First-principles data

a 5-atom Zn cluster on bare GaAs(110), lowest form found, unreacted with the surface / rev-vdW-DF2 (remark: the same calculation in r2SCAN+rVV10 missed its lab check; may include a change of the surface itself; a cluster changed between flat and heaped in this method; the flat form isn't level) / energy cost of splitting off one atom as an isolated adatom 0.03 eV
6 Nb atoms clustered on an α-cristobalite SiO2(101) surface having 4.9 single surface hydroxyls (one OH per Si) per nm², most stable configuration found, no reaction with the surface / rev-vdW-DF2 (remark: the same calculation in r2SCAN+rVV10 missed its lab check; may include a change of the surface itself; rests on an intact structure that is metastable against reacting with the surface) / energy cost of splitting off one atom as an isolated adatom 4.68 eV